[DFT-PBEsol] CaO4Sr [No. 97]: harmonic mean of the directional hole effective masses = 1.143 m₀
[PBEsol+U] Hf2LaNaO6 [No. 123], in the NaLaTi2O6 lattice (remark: doubtful): harmonic mean of the directional hole effective masses = 0.769 m₀
[DFT (LDA)] Sn4S2TeSe [Pm], +1.2% biaxial strain in the (001) plane: harmonic mean of the directional hole effective masses = 1.300 m₀
[PBEsol+D3] CO4Si [No. 109], +1.2% uniaxial deformation along [110]: harmonic mean of the directional hole effective masses = 1.957 m₀
[mBJ] Al5As3P2 [No. 160]: harmonic mean of the directional hole effective masses = 0.369 m₀
[DFT-PBEsol] PdTe2, 2D sheet, +1% equibiaxial in-plane strain: harmonic mean of the directional hole effective masses = 1.051 m₀, elastic strain energy = 1.513 meV/atom, average in-plane stress σ_2D (+ tensile, − compressive) = 0.388 N/m
[DFT-PBEsol] Ba2CaTi3O9 [Cmmm], +3.6% shear strain between [001] and [100] (remark: doubtful): harmonic mean of the directional hole effective masses = 1.170 m₀
[PBE+D3(BJ)] RbAgO [I4/mmm], on the lattice of CsAgO (remark: doubtful): harmonic mean of the directional hole effective masses = 3.889 m₀